First-principles data

compound & space group & theory & electron effective mass in a direction tilted 6 degrees from the a axis [m₀] & electron effective mass m_e* along the b direction [m₀] & m_e* (6° from c*) [m₀] \\
\hline
AtCl₂CsCu₂ & P2₁/m & r²SCAN+rVV10 & 0.28 & 0.38 & 0.49 \\